First-principles data

compound	space group	case	functional	remark	result
CoRu	R-3m	-	DFT (PBEsol)	not the ground state	theoretical energy gap 0.00 eV
MnFePt2	I-4m2	-0.5% uniaxial strain along [001]	DFT (PBE)	-	N(E) within ~0.2 eV of EF 0.698 states/eV per atom; average electron speed at the Fermi level 3.212 10⁵ m/s; spin polarisation in the vicinity of the Fermi level 54.47 %; largest single-site spin moment (m_max) 3.516 μ_B; strain energy per atom 0.209 meV atom⁻¹; uniaxial normal stress (compression negative) -0.808 GPa
Cu3TeS3Cl	R3m	+1% biaxial strain in the (11-20) plane	DFT (PBE)	-	strain energy per atom 1.226 meV atom⁻¹; average in-plane stress (σxx + σyy)/2 (tensile > 0) 0.944 GPa
zinc-blende Si0.5Sn0.5	-	-	DFT (PBEsol)	without LO-TO splitting	highest Γ-point phonon frequency 343 cm-1